CoNi2Al3 [P-3m1] / DFT (PBEsol) / resistivity from phonons at 300 K (in the basal plane): 8.670 μΩ cm / resistivity from phonons at 300 K (along c): 8.781 μΩ cm / electron-phonon coupling constant λ: 0.293 / electrons' mean free path at 300 K: 15.00 nm
ordered PdGe₀.₂Si₀.₈ [No. 123], at the lattice parameters of Ru₅GeSi₄ / r2SCAN meta-GGA / resistivity from phonons at 300 K (in the basal plane): 11.37 μΩ cm / resistivity from phonons at 300 K (along c): 16.02 μΩ cm / electron-phonon coupling constant λ: 0.470 / electrons' mean free path at 300 K: 8.585 nm
WTaAl10 [P312] / r2SCAN meta-GGA / resistivity from phonons at 300 K (in the basal plane): 13.90 μΩ cm / resistivity from phonons at 300 K (along c): 23.80 μΩ cm / electron-phonon coupling constant λ: 0.177 / electrons' mean free path at 300 K: 18.38 nm
TiV₂Ir [No. 131] / r2SCAN meta-GGA / resistivity from phonons at 300 K (in the basal plane): 33.72 μΩ cm / resistivity from phonons at 300 K (along c): 22.97 μΩ cm / electron-phonon coupling constant λ: 0.403 / electrons' mean free path at 300 K: 4.415 nm
Ni3Sn-type LaAl3 [P63/mmc] / DFT (PBEsol) / resistivity from phonons at 300 K (in the basal plane): 41.17 μΩ cm / resistivity from phonons at 300 K (along c): 13.95 μΩ cm / electron-phonon coupling constant λ: 0.279 / electrons' mean free path at 300 K: 9.750 nm
ZrTi2Ga4 [I4/mmm] / r2SCAN meta-GGA / resistivity from phonons at 300 K (in the basal plane): 49.43 μΩ cm / resistivity from phonons at 300 K (along c): 22.13 μΩ cm / electron-phonon coupling constant λ: 0.443 / electrons' mean free path at 300 K: 4.079 nm
SrCu₃Si₂ [No. 191], at the lattice parameters of SrPt₃Si₂ / DFT (PBEsol) / resistivity from phonons at 300 K (in the basal plane): 30.70 μΩ cm / resistivity from phonons at 300 K (along c): 17.59 μΩ cm / electron-phonon coupling constant λ: 0.696 / electrons' mean free path at 300 K: 4.792 nm
BaZn [No. 123], at the lattice parameters of BaMg / r2SCAN meta-GGA / resistivity from phonons at 300 K (in the basal plane): 54.09 μΩ cm / resistivity from phonons at 300 K (along c): 54.91 μΩ cm / electron-phonon coupling constant λ: 0.792 / electrons' mean free path at 300 K: 3.327 nm
NbPdSi [No. 189] / DFT (PBEsol) (remark: doubtful) / resistivity from phonons at 300 K (in the basal plane): 205.6 μΩ cm / resistivity from phonons at 300 K (along c): 124.1 μΩ cm / electron-phonon coupling constant λ: 1.397 / electrons' mean free path at 300 K: 1.287 nm
ZrMo [No. 129] / r2SCAN meta-GGA / resistivity from phonons at 300 K (in the basal plane): 22.69 μΩ cm / resistivity from phonons at 300 K (along c): 35.56 μΩ cm / electron-phonon coupling constant λ: 0.650 / electrons' mean free path at 300 K: 4.122 nm
LaCu₂Zn₃ [No. 191] / r2SCAN meta-GGA / resistivity from phonons at 300 K (in the basal plane): 20.14 μΩ cm / resistivity from phonons at 300 K (along c): 16.57 μΩ cm / electron-phonon coupling constant λ: 0.430 / electrons' mean free path at 300 K: 6.794 nm
In₃Te [No. 166] / DFT (PBEsol) / resistivity from phonons at 300 K (in the basal plane): 24.88 μΩ cm / resistivity from phonons at 300 K (along c): 20.86 μΩ cm / electron-phonon coupling constant λ: 0.837 / electrons' mean free path at 300 K: 6.115 nm
Ta₃C₂ [No. 166] / r2SCAN meta-GGA / resistivity from phonons at 300 K (in the basal plane): 18.86 μΩ cm / resistivity from phonons at 300 K (along c): 9.448 μΩ cm / electron-phonon coupling constant λ: 0.377 / electrons' mean free path at 300 K: 9.514 nm
ordered Sr₀.₅Ca₀.₅Si₂ [No. 119] / r2SCAN meta-GGA / resistivity from phonons at 300 K (in the basal plane): 23.23 μΩ cm / resistivity from phonons at 300 K (along c): 46.55 μΩ cm / electron-phonon coupling constant λ: 0.389 / electrons' mean free path at 300 K: 8.695 nm
TaCuZn₂ [No. 123] / r2SCAN meta-GGA / resistivity from phonons at 300 K (in the basal plane): 7.684 μΩ cm / resistivity from phonons at 300 K (along c): 14.92 μΩ cm / electron-phonon coupling constant λ: 0.304 / electrons' mean free path at 300 K: 11.87 nm
Sc₂Rh₄ZnGa [No. 123] / r2SCAN meta-GGA / resistivity from phonons at 300 K (in the basal plane): 9.519 μΩ cm / resistivity from phonons at 300 K (along c): 9.333 μΩ cm / electron-phonon coupling constant λ: 0.159 / electrons' mean free path at 300 K: 17.31 nm